First-principles data

Cu3Ag2Al8 (No. 65) by DFT (r2SCAN) → occupation n_3d per Cu atom 9.7, Cu 3d-band center vs. EF (occupied states) -4.39 eV, occupation n_4d per Ag atom 9.7, Ag 4d-band center vs. EF (occupied states) -6.74 eV, occupation n_3p per Al atom 2.3, Al 3p-band center vs. EF (occupied states) -3.92 eV
C6H4N2S3 (No. 9) by r2SCAN+rVV10 → occupation n_2p per C atom 2.7, band center ε_2p − E_VBM of occupied C states -4.89 eV, occupation n_1s per H atom 0.7, band center ε_1s − E_VBM of occupied H states -6.40 eV, occupation n_2p per N atom 3.5, band center ε_2p − E_VBM of occupied N states -3.67 eV
Hf5ZrN4 (C2/m) by DFT (r2SCAN) → occupation n_5d per Hf atom 2.7, Hf 5d-band center vs. EF (occupied states) -2.84 eV, occupation n_4d per Zr atom 2.5, Zr 4d-band center vs. EF (occupied states) -4.13 eV, occupation n_2p per N atom 4.1, N 2p-band center vs. EF (occupied states) -5.52 eV
Nd2BiO2 (No. 139) by DFT (r2SCAN) → occupation n_2p per O atom 4.8, O 2p-band center vs. EF (occupied states) -4.34 eV
Ni2PdPt (No. 123) by DFT (r2SCAN) → occupation n_3d per Ni atom 8.7, Ni 3d-band center vs. EF (occupied states) -1.99 eV, occupation n_4d per Pd atom 9.3, Pd 4d-band center vs. EF (occupied states) -3.45 eV, occupation n_5d per Pt atom 9.1, Pt 5d-band center vs. EF (occupied states) -3.56 eV
K3Al2P3 (No. 11) by r2SCAN+rVV10 → occupation n_3p per K atom 6.0, band center ε_3p − E_VBM of occupied K states -14.34 eV, occupation n_3p per Al atom 1.8, occupation n_3p per P atom 4.3, band center ε_3p − E_VBM of occupied P states -1.78 eV
Rh3Zn2Ge (P-3m1) by DFT (r2SCAN) → occupation n_4p per Ge atom 2.9, Ge 4p-band center vs. EF (occupied states) -4.70 eV
Ca2LaAlO (No. 123) by DFT (r2SCAN) → occupation n_5d per La atom 2.2, La 5d-band center vs. EF (occupied states) -2.10 eV, occupation n_4f per La atom 0.1, La 4f-band center vs. EF (occupied states) -2.72 eV, occupation n_3p per Al atom 3.0, Al 3p-band center vs. EF (occupied states) -1.23 eV
C13H32Br2N2O2 (No. 1) by r2SCAN+rVV10 → occupation n_2p per C atom 3.0, band center ε_2p − E_VBM of occupied C states -4.81 eV, occupation n_1s per H atom 0.6, band center ε_1s − E_VBM of occupied H states -5.17 eV, occupation n_2p per O atom 5.0, band center ε_2p − E_VBM of occupied O states -3.42 eV
Ti3Pd2Cu (No. 65) by DFT (r2SCAN) → occupation n_3d per Ti atom 2.9, Ti 3d-band center vs. EF (occupied states) -1.72 eV, occupation n_4d per Pd atom 9.2, Pd 4d-band center vs. EF (occupied states) -3.92 eV, occupation n_3d per Cu atom 9.7, Cu 3d-band center vs. EF (occupied states) -3.29 eV
tetragonal double perovskite Sr2GaSbO6 by DFT (r2SCAN) → occupation n_4s per Ga atom 0.5, band center ε_4s − E_VBM of occupied Ga states -6.49 eV, occupation n_4p per Ga atom 0.8, band center ε_4p − E_VBM of occupied Ga states -4.03 eV, occupation n_5s per Sb atom 0.7, band center ε_5s − E_VBM of occupied Sb states -8.06 eV
Cs5Re2N6 (No. 15) by r2SCAN+rVV10 → occupation n_5p per Cs atom 5.9, band center ε_5p − E_VBM of occupied Cs states -8.85 eV, occupation n_5d per Re atom 4.5, band center ε_5d − E_VBM of occupied Re states -4.09 eV, occupation n_2p per N atom 4.2, band center ε_2p − E_VBM of occupied N states -2.43 eV